Fm$\bar{3}$m PbS(110) covered by Pnma Ca$_2$SiO$_4$(100) | r2SCAN+rVV10 with HSE06 band edges | VBO (Ca$_2$SiO$_4$ relative to PbS): -3.17 eV | CBO (Ca$_2$SiO$_4$ relative to PbS): 2.31 eV
P-3m1 SrMg2Bi2(0001) on P3221 SiO2(10-11), fit 3 | r2SCAN+rVV10 with HSE06 band edges | VBO (SrMg$_2$Bi$_2$ relative to SiO$_2$): 5.31 eV | CBO (SrMg$_2$Bi$_2$ relative to SiO$_2$): -1.99 eV
R$\bar{3}$m RbTbSe$_2$(0001) covered by Cmcm CaPtO$_3$(010) | r2SCAN+rVV10 with HSE06 band edges (remark: 4f levels left out) | VBO (CaPtO$_3$ relative to RbTbSe$_2$): 0.388 eV | CBO (CaPtO$_3$ relative to RbTbSe$_2$): 0.958 eV
I$\bar{4}$2d CuGaS$_2$(103) covered by Pnma SrCaSn(100) | r2SCAN+rVV10 with HSE06 band edges | VBO (SrCaSn relative to CuGaS$_2$): 0.463 eV | CBO (SrCaSn relative to CuGaS$_2$): -1.10 eV
F$\bar{4}$3m ScNiSb(110) covered by P2$_1$/m HfSe$_3$(001) | r2SCAN+rVV10 with HSE06 band edges | VBO (HfSe$_3$ relative to ScNiSb): -0.905 eV | CBO (HfSe$_3$ relative to ScNiSb): -0.439 eV
P4/nmm LaOF(001) covered by R$\bar{3}$ CaSnO$_3$(01$\bar{1}$2) | r2SCAN+rVV10 with HSE06 band edges | VBO (CaSnO$_3$ relative to LaOF): -1.02 eV | CBO (CaSnO$_3$ relative to LaOF): -2.61 eV
F$\bar{4}$3m InAs(110) covered by Cc Cu$_2$SiSe$_3$(010) | r2SCAN+rVV10 with HSE06 band edges | VBO (Cu$_2$SiSe$_3$ relative to InAs): -0.0891 eV | CBO (Cu$_2$SiSe$_3$ relative to InAs): 1.03 eV
Fm$\bar{3}$m LiH(100) covered by Fm$\bar{3}$m LiI(100) | r2SCAN+rVV10 with HSE06 band edges | VBO (LiI relative to LiH): -0.858 eV | CBO (LiI relative to LiH): 0.143 eV
Pca21 CoAsS(120) on I-42d CuGaSe2(101) | r2SCAN+rVV10 with HSE06 band edges | VBO (CoAsS relative to CuGaSe$_2$): -0.223 eV | CBO (CoAsS relative to CuGaSe$_2$): 0.198 eV
Ia$\bar{3}$ Lu$_2$O$_3$(110) covered by I4/mmm La$_2$O$_2$Te(103) | r2SCAN+rVV10 with HSE06 band edges | VBO (La$_2$O$_2$Te relative to Lu$_2$O$_3$): 2.57 eV | CBO (La$_2$O$_2$Te relative to Lu$_2$O$_3$): -0.527 eV
Fm$\bar{3}$m MgSe(100) covered by P4$_1$2$_1$2 SiO$_2$(001) | r2SCAN+rVV10 with HSE06 band edges | VBO (SiO$_2$ relative to MgSe): -3.04 eV | CBO (SiO$_2$ relative to MgSe): 1.97 eV
Pm-3m BaZrO3(100) on P63mc CdSe(10-10) | r2SCAN+rVV10 with HSE06 band edges | VBO (BaZrO$_3$ relative to CdSe): -1.29 eV | CBO (BaZrO$_3$ relative to CdSe): 1.93 eV
F$\bar{4}$3m GaN(100) covered by Pnma CaSc$_2$O$_4$(001), coincidence cell 2 | r2SCAN+rVV10 with HSE06 band edges | VBO (CaSc$_2$O$_4$ relative to GaN): -1.13 eV | CBO (CaSc$_2$O$_4$ relative to GaN): 1.06 eV
Cmc2$_1$ Mg$_2$PN$_3$(100) covered by P4$_2$/mnm TiO$_2$(101), coincidence cell 2 | r2SCAN+rVV10 with HSE06 band edges | VBO (TiO$_2$ relative to Mg$_2$PN$_3$): -0.648 eV | CBO (TiO$_2$ relative to Mg$_2$PN$_3$): -2.42 eV
Fm$\bar{3}$m NaBr(100) covered by P4/nmm BaZrN$_2$(001), coincidence cell 2 | r2SCAN+rVV10 with HSE06 band edges | VBO (BaZrN$_2$ relative to NaBr): 3.53 eV | CBO (BaZrN$_2$ relative to NaBr): 0.178 eV
Pbam Bi$_2$Al$_4$O$_9$(100) covered by Fd$\bar{3}$m MgAl$_2$O$_4$(110) | r2SCAN+rVV10 with HSE06 band edges | VBO (MgAl$_2$O$_4$ relative to Bi$_2$Al$_4$O$_9$): -1.37 eV | CBO (MgAl$_2$O$_4$ relative to Bi$_2$Al$_4$O$_9$): 2.04 eV
I4/mcm TlInSe$_2$(110) covered by P$\bar{6}$c2 BaTiSi$_3$O$_9$(0001) | r2SCAN+rVV10 with HSE06 band edges | VBO (BaTiSi$_3$O$_9$ relative to TlInSe$_2$): -3.29 eV | CBO (BaTiSi$_3$O$_9$ relative to TlInSe$_2$): 0.831 eV
P4$_2$/mnm GeO$_2$(100) covered by Cmce Ba$_5$Sb$_4$(001) | r2SCAN+rVV10 with HSE06 band edges | VBO (Ba$_5$Sb$_4$ relative to GeO$_2$): 4.42 eV | CBO (Ba$_5$Sb$_4$ relative to GeO$_2$): 1.38 eV
Pnma CaH$_2$(001) covered by Fd$\bar{3}$m Ge(111) | r2SCAN+rVV10 with HSE06 band edges | VBO (Ge relative to CaH$_2$): 1.56 eV | CBO (Ge relative to CaH$_2$): -1.90 eV
Fm$\bar{3}$m Li$_2$Se(110) covered by Ia$\bar{3}$ Lu$_2$O$_3$(110) | r2SCAN+rVV10 with HSE06 band edges | VBO (Lu$_2$O$_3$ relative to Li$_2$Se): -1.77 eV | CBO (Lu$_2$O$_3$ relative to Li$_2$Se): 0.266 eV
Cmcm Sr$_3$Sn$_2$O$_7$(100) covered by I4mm Pb$_2$ZrTiO$_6$(110) [perovskite (100)] | r2SCAN+rVV10 with HSE06 band edges | VBO (Pb$_2$ZrTiO$_6$ relative to Sr$_3$Sn$_2$O$_7$): 0.919 eV
F$\bar{4}$3m GaAs(100) covered by Fm$\bar{3}$m Ar(100) | r2SCAN+rVV10 with HSE06 band edges | VBO (Ar relative to GaAs): -6.18 eV | CBO (Ar relative to GaAs): 2.92 eV
P3$_2$21 SiO$_2$(01$\bar{1}$1) covered by P2$_1$3 RuSi(110) | r2SCAN+rVV10 with HSE06 band edges | VBO (RuSi relative to SiO$_2$): 4.06 eV | CBO (RuSi relative to SiO$_2$): -3.11 eV
I$\bar{4}$2d AgInTe$_2$(110) covered by Fd$\bar{3}$m Si(110) | r2SCAN+rVV10 with HSE06 band edges | VBO (Si relative to AgInTe$_2$): 0.203 eV | CBO (Si relative to AgInTe$_2$): 0.522 eV